Simulation summary

When the (211) surface of cubic Hf3N4 (I-43d) is calculated with r²SCAN (remark: may be polar), the specific surface energy is 2.21 J m-2.

We ran r²SCAN+U on an YNMO(10-1) slab (No. 14) and found that its specific surface energy is 1.67 J m-2.

When an epsilon-Au3In(001) slab is calculated with r²SCAN, the specific surface energy is 0.61 J m-2.

When the (111) face of Hf6In2N (hafnium indium nitride) (No. 225) is calculated with r²SCAN, the specific surface energy is 1.63 J m-2.